Simulation summary

compound & symmetry & case & functional & remark & result \\
\hline
GaInZnO$_4$ & R3m & vacancy on O's site, ordered cell, site: O (nearest neighbors 1 Ga, 3 In), charge state: +2, defect conc.: 1e20 cm^-3, carrier scattering excluded & PBEsol (partly with r2SCAN force constants) + T-matrix and Boltzmann transport & the same calculation in r2SCAN missed its lab check on dopants that give free carriers; the defect's scattering is probably a little low; the real, disordered material conducts heat much less well; a lower structure may have been missed; this charge state may not be the stable one & lattice thermal conductivity along the c axis at room temperature 14.4 W/mK \\
a single Ni adatom on Si(100)-(2×1), with one H on each dimer atom & - & - & rev-vdW-DF2 & the same calculation in r2SCAN+rVV10 missed its lab check on barriers; the adatom is metastable, as it's lower once it enters or rearranges the surface; it may sink or react before it hops; it lies within the top layers, so is no ordinary adatom; the saddle lies beneath the surface & adatom migration barrier for hopping in the most favourable direction 0.589 eV \\
a-Ga-Zn-O (cation ratio Ga:Zn = 2:1) & - & 20 O atoms (those within 4 Å of the defect) at an O vacancy with one H 3.5 Å away (charge -1; as H on metal; the missing O was bonded to 2 Ga and 1 Zn; the metals nearest to the vacant site are Ga at 1.3 Å, Ga at 1.8 Å, Zn at 2.1 Å, Ga at 3.2 Å and Ga at 3.5 Å) & r²SCAN & not checked against measurements; a learned potential made the glass; metals trap two of the electrons; without the cell's charged background, about 0.2 eV higher per unit of positive charge & mean initial-state ΔE$_B$(O 1s) relative to the same atoms with no defect -0.18 eV \\
rhombohedral YOF & R-3m & Re on Y's site & HSE06 & - & closest rhenium–oxygen distance, charge state +4 1.74 Å; displacement of Re from the lattice site in charge state +4 0.28 Å; closest rhenium–oxygen distance, charge state +3 1.74 Å; displacement of Re from the lattice site in charge state +3 0.27 Å; closest rhenium–oxygen distance, charge state +2 1.85 Å; displacement of Re from the lattice site in charge state +2 0.25 Å \\
antipolar Pbca-Hf$_{0.5}$Zr$_{0.5}$O$_2$ with 12.5% of the host cations replaced by cerium & - & polar-phase (001) in-plane lattice, ε$_∥$ = 0%, this phase in its lowest-energy epitaxial orientation, single quasirandom Hf$_{14}$Zr$_{14}$Ce$_4$O$_{64}$ supercell & HSE06 on r2SCAN+rVV10 geometries & not checked against measurements & offset of the highest occupied level from that of the polar Pca2_1 film, aligned at the anions -0.11 eV; ΔE$_C$ relative to the polar Pca21 film (aligned at the anions) 0.01 eV \\
a single Cu adatom on Nb(100) & - & - & transition-state theory on PBEsol with r2SCAN+rVV10's prefactor & the same calculation in r2SCAN+rVV10 missed its lab check on barriers; the prefactor is assumed, and may be tenfold off & rate per path of the adatom exchange mechanism with a surface-layer atom at 25 °C 0.00010 s⁻¹; rate per path of the adatom exchange mechanism with a surface-layer atom at 100 °C 0.20 s⁻¹; rate per path of the adatom exchange mechanism with a surface-layer atom at 250 °C 1200 s⁻¹; rate per path of the adatom exchange mechanism with a surface-layer atom at 400 °C 150000 s⁻¹ \\
a free-standing (110) film of 8 cation layers cut from cubic (fluorite, Fm-3m) CeO2 & - & with 2 HCl taken up on each face per 42 Å² cell & r2SCAN+rVV10 & not checked against measurements; sensitive to the arrangement of H & (d_1,2 − d$_{bulk}$)/d$_{bulk}$ for cation planes numbered from the face with higher E$_{vac}$ -3.5 %; (d_2,3 − d$_{bulk}$)/d$_{bulk}$ for cation planes numbered from the face with higher E$_{vac}$ 1.1 %; (d_3,4 − d$_{bulk}$)/d$_{bulk}$ for cation planes numbered from the face with higher E$_{vac}$ -0.2 %; (d_4,5 − d$_{bulk}$)/d$_{bulk}$ for cation planes numbered from the face with higher E$_{vac}$ 0.2 %; (d_5,6 − d$_{bulk}$)/d$_{bulk}$ for cation planes numbered from the face with higher E$_{vac}$ -0.2 %; (d_6,7 − d$_{bulk}$)/d$_{bulk}$ for cation planes numbered from the face with higher E$_{vac}$ 1.1 % \\
Ga7AlAs8 & F-43m & Sn on Ga's site, an ordered alloy, on the 4a site with 4 As neighbours at a mean 2.46 Å, in the growth that favours it most, with chemical potentials relative to the elements of 0 eV for Sn and -0.75 eV for Ga & r2SCAN with HSE06 band edges + a hydrogenic model with r2SCAN's band mass & not checked against measurements & charge-state 0 formation energy (E$_F$ at the VB maximum) 0.99 eV \\
gaseous Ru(chd)(CO)3 & - & name: tricarbonyl(1,3-cyclohexadiene)ruthenium & binary-encounter-Bethe (BEB) theory on G0W0 levels//ωB97X-D3(BJ) & not checked against measurements & 10 eV total electron ionisation (EI) cross-section 0.706 Å²; 12 eV total electron ionisation (EI) cross-section 2.05 Å²; 15 eV total electron ionisation (EI) cross-section 4.77 Å²; 20 eV total electron ionisation (EI) cross-section 10.9 Å²; 30 eV total electron ionisation (EI) cross-section 20.4 Å²; 50 eV total electron ionisation (EI) cross-section 28.3 Å² \\
a-In-Ga-O (cation ratio In:Ga = 1:2) & - & O atom (neighbours Ga at 1.84 Å (which has 4 O), Ga at 1.84 Å (4 O), In at 2.14 Å (7 O)), non-defective cell, melt-quench realization 3, spectrum broadened by 1 eV, photon energies calibrated using the experimental ZnO peak & LAK with a full core hole on r2SCAN geometries & such values missed their lab check; a learned potential made the glass & O K-edge absorption threshold (taken at a cross-section of 0.25 Mb) 532.80 eV; intensity-weighted mean energy of the O K-edge absorption (528–548 eV) 538.84 eV; O K-edge XAS peak position (1st of 3 peaks) 534.2 eV; photon energy of O K-edge absorption peak 2 of 3 538.3 eV; O K-edge absorption peak energy (3rd of 3 peaks) 544.4 eV \\
aqueous cleavage of the Si-O bond of Si(CH3)2-O in the ring Si(CH3)2O(SiH2O)3 (a cluster model of a low-k organosilicate) by acid hydrolysis with H3O⁺ & - & 3 added explicit waters, c(etchant) = 1 mol/L, along the associative path & LC-ωPBE-D3(BJ)/SMD//B3LYP-D4 & this method missed its lab check; probably too high, as the hydronium must stay beside the bond & ΔG‡ at 25 °C (maximum rise in G from the reactants or any prior minimum) 101.7 kJ mol⁻¹; log10 of the Eyring rate constant per bond (s⁻¹) at 25 °C and 1 M etchant -5.0 \\
m-HfO$_2$ & - & W$_{\mathrm{Hf}}$–Ba$_{\mathrm{Hf}}$ pair, charge +1, spin 1/2, about C1 symmetry, nucleus: Hf with 7 O at 1.97 to 2.62 Å, 2.25 Å from the atom with the most spin & PBEsol on HSE06 geometries & a lower, rearranged state exists; the isotropic part lacks core polarization & ¹⁷⁷Hf Fermi contact hyperfine interaction -17.7 MHz; axial part (A∥ − A$_{iso}$)/2 of the ¹⁷⁷Hf hyperfine tensor 0.34 MHz \\